First-principles data

| Crystal | Symmetry | System | Theory | Remark | Result |
|---|---|---|---|---|---|
| non-crystalline InGaZnO₄ | - | O atom (bonded to 2 In, 1 Ga and 1 Zn; 2.45 Å from the defect) at an O vacancy holding one H (charge -1; as H on metal; the missing O was bonded to 3 In; nearest metals In at 1.9 Å, In at 2.0 Å, In at 2.2 Å, Zn at 3.0 Å and In at 3.1 Å) | r2SCAN | such values missed their lab check; a learned potential made the glass; it may ionize in a larger cell; metals trap two of the electrons, and in HSE06 such forms are almost never as stable as charge +1 | ¹⁷O NMR quadrupolar coupling parameter C_Q 1.65 MHz; EFG asymmetry parameter η 0.27 |
| pristine Ru(0001) | - | RuO4 adsorbed on a full inhibitor layer of benzaldehyde (bound by benzaldehyde → C7H5O* + ½ H2; 2.5 per nm²), in-plane cell area 1.57 nm² | transition-state theory on r2SCAN+rVV10 | not checked against measurements; with estimated vibrations | log10 A (s⁻¹), molecular desorption, 250 °C 17.7 |
| the aqueous cleavage of the Si-O bond of Si(CH3)(OH)2-OSi(OH)3 (a cluster model of a low-k organosilicate) by HF with H3O⁺ | - | 3 further explicit waters, etchant at 1 mol/L, its parts already together, associative path | ωB97M-V/C-PCM//B3LYP-D4 | this method missed its lab check; the change with temperature is unreliable | per-bond log10 TST rate (rate in s⁻¹) for 1 M preassociated etchant at T = 80 °C 3.9 |
| initially bare AlN(10-10), after adsorbing 2.2 HCl per nm² | - | 0.93 nm² cell | RPBE//r2SCAN+rVV10 | - | vacuum level shift relative to the unmodified surface, referenced to the electrostatic potential deep in the slab 0.98 eV |
| aqueous-phase hydrolysis of the Ge-Si linkage by water in the GeH(OH)₂-SiH₃ cluster representing SiGe | - | adduct-free direct route in pure H₂O, 3 explicit waters in addition to the reactants | r2SCAN-D4/SMD//B3LYP-D4 | this method missed its lab check | free energy of the pre-reaction complex with respect to the isolated reactants at 25 °C 6.0 kJ/mol; Gibbs free energy of the first transition state (Ge–O formation, Ge–Si cleavage and H transfer) relative to the separated reactants at 25 °C 152.5 kJ/mol; G_rel of the intermediate after bond scission and attachment of a new group to the center (25 °C, reference: separated reactants) 140.2 kJ/mol; free energy of the product complex with respect to the isolated reactants at 25 °C -14.2 kJ/mol |
| gas-phase reaction SiH3N(C(CH3)(NCH(CH3)2))(CH(CH3)2) → SiH3N(C(CH3)(NCHCH3))(CH(CH3)2) + CH3 | - | - | r2SCAN+rVV10//PBE0-D3(BJ) | not checked against measurements | enthalpy of reaction at 298 K 276.0 kJ/mol |
| Cs_i in amorphous SiO₂ | - | εF = Eg/2, referenced to the VBM | PBEsol on r2SCAN geometries | not checked against measurements; a learned potential made the glass | q of the most stable charge state 1 e |
| gaseous Ta(SiMe3)Cl4 | - | name: tetrachloro(trimethylsilyl)tantalum | ωB97M-V without VV10//ωB97X-D3(BJ) | - | magnitude of the dipole moment 1.67 D |
| glassy TiO₂ | - | one Ar atom, static structure, most stable location in one simulation box, center-to-nearest-atom distance in undisturbed glass: 1.79 Å, shortest contact: Ar···O 2.58 Å | r2SCAN+rVV10 | a learned potential made the glass; bonds of the glass change | harmonic wavenumber ν̃ of the highest-frequency guest mode in a rigid glass matrix 220 cm-1; 2nd highest harmonic vibrational wavenumber of the guest in the rigid glass 130 cm-1; 3rd highest harmonic frequency from the guest-only partial Hessian 90 cm-1 |
| monoclinic HfO₂ | P2₁/c, No. 14 | N substituting for O, O site type: 3 × Hf at mean 2.08 Å, spin polarization 1 μB at q = +6 and 0 μB at q = +5, metastable minimum used for q = +5 | HSE06 | it has rearranged away from the named sites; an unsure charge correction; such energies were too low in their lab check | vertical photoluminescence energy for electron capture at charge +6 3.44 eV |
| silicon-rich hydrogenated amorphous silicon nitride (SiN:H) with 13% H (modelled as Si52N56H16) | - | reaction Si-Si + H2O → Si-OH + H-Si of one molecule with one Si-Si bond, at one 2.37 Å bond picked for a low product, with the attacked Si bonded to 3 N and 1 Si, and the leaving Si to 3 N and 1 Si at angles of 98°, 98° and 117° to the bond | r2SCAN on r2SCAN+rVV10 geometries | the same calculation in r2SCAN+rVV10 missed its lab check on reaction energies; the glass is a bond-switching model | net reaction energy E_rxn (reference: molecule in vacuum and empty glass matrix, negative values favorable) -2.84 eV |
| Si(100) 2×1 with both atoms of every dimer bearing one Cl | - | etch step (*Si)2SiCl2 + HCl(g) → (*Si)SiCl3 + *SiH (HCl breaking the Si-Si back bond; once the site has reacted with 1 Cl2), 1.18 nm² slab cell | HSE06-D3(BJ)//r2SCAN+rVV10 | r2SCAN+rVV10 missed its lab check on barriers; includes the strain of a crowded layer | energy barrier from the adsorbed state 1.63 eV; apparent activation barrier relative to the separated reactants 1.45 eV; energy barrier for the back reaction 2.54 eV; overall activation barrier (maximum energy increase from any state to a subsequent one) 1.63 eV |
| the reaction Al(CH3)2* + TiCl4* → Al(CH3)2Cl* + TiCl3* on Al-terminated Al3Ti(110) | - | - | rev-vdW-DF2 | this method missed its lab check; further bonds break past the saddle | ΔE‡ from the separately adsorbed reactants 0.52 eV |
| NH2 adsorbed on Rh(111) precovered with 3.0 CH2CHCH2 per nm² | - | 1.01 nm² cell | rev-vdW-DF2 | this method missed its lab check on clean surfaces | ΔEf [NH₃(g)/H₂(g) reference] -0.27 eV; E_ads − E_ads(clean surface), positive if weaker 0.21 eV |
| solute Cl atom at the [1-10] symmetric tilt CSL boundary Σ27(115) in fcc Cu | - | substitutional at a Cu site 0.3 Å from the GB plane, one solute per 1.00 nm² | r2SCAN | this method missed its lab check | solute segregation energy, referenced to a substitutional site in bulk Cu (negative values favour segregation) -0.40 eV |
| rutile SnO₂ | P4₂/mnm, No. 136 | vacancy on the O sublattice, lowest-energy structure taken separately for each charge | DD-r2SCAN | the supercell may bias an open shell's anisotropy; not checked against measurements | minimum eigenvalue of the elastic dipole tensor P(q = +1), electron chemical potential at the VBM (positive for a defect that expands the host) -1.5 eV; median eigenvalue of Pij for q = +1 and EF = Ev (positive = lattice expansion) 2.2 eV; maximum principal elastic dipole, charge +1, EF − E_VBM = 0 (positive for expansion) 3.3 eV |
| gaseous RhH(PF3)3⁺ | - | doublet, cation of: hydridotris(trifluorophosphine)rhodium | ωB97X-D3(BJ) | - | net atomic charge of rhodium in the Hirshfeld scheme 0.27 e; net atomic charge of hydrogen in the Hirshfeld scheme -0.04 e; least positive Hirshfeld charge on one trifluorophosphine ligand 0.23 e; most positive Hirshfeld charge on one trifluorophosphine ligand 0.28 e; Hirshfeld spin population ρ_spin(Rh) 0.95; Hirshfeld spin population ρ_spin(H) 0.00 |
| gas-phase dissociative ionization e⁻ + SnCl4(NCMe) → SnCl4 + MeCN⁺ + 2 e⁻ | - | NCMe: acetonitrile | B2GP-PLYP-D3(BJ)//ωB97X-D3(BJ) | not checked against measurements | thermodynamic energy threshold E_thr at 0 K 12.39 eV |
| amorphous Al₂O₃ on an amorphous InGaZn₄O₇ substrate | - | O atom (bonded to 1 H at 0.97 Å and 2 Al at 1.83 to 1.91 Å; bonded to the added H; 2.6 Å into the amorphous Al2O3 from the interface) at an O vacancy with added 2 H (charge +2; 1.2 Å into the amorphous Al2O3 from the interface) in a stack | r2SCAN ΔSCF on HSE06 geometries | atoms' shifts narrowly missed their lab check; one small model of the interface; includes a wider rearrangement of the stack | O 1s BE shift vs. the same atom without the defect 2.43 eV |
| gaseous Bi(OH)3 | - | name: trihydroxobismuth | ωB97M-V//ωB97X-D3(BJ) | - | change in cation energy upon geometry optimization from the neutral structure -0.61 eV |
| ordered InAs₀.₂₅P₀.₇₅ | P-43m, No. 215 | Mg interstitial defect, alloy with ordered site occupancies | DD-RSH-CAM | - | minimum Mg–P interatomic distance in charge state +2 2.54 angstrom |
| gas-phase reaction V(NtBu)H3 → V(NtBu)H2 + H | - | - | a collision-limit estimate on ωB97M-V//PBE0-D3(BJ) | not checked against measurements | log10 of an upper bound on the high-pressure rate constant in s⁻¹ at 200 °C -6.9; log10 of an upper bound on the high-pressure rate constant in s⁻¹ at 300 °C -2.7; log10 of an upper bound on the high-pressure rate constant in s⁻¹ at 400 °C 0.3 |
| NbSi₂ | P6₂22, No. 180 | Nb self-interstitial | r2SCAN | - | relaxation volume in a 243-site supercell 23.5 Å^3; nearest defect atom–Si distance 2.40 angstrom; QTAIM charge of the Nb defect atom 0.51 e |
| the gas-phase insertion CuCl + SiF2 → Cu(SiClF2) | - | - | ωB97X-D3(BJ) | - | q(Cu) (Hirshfeld, product) 0.31 e; q(Si) (Hirshfeld, product) 0.25 e |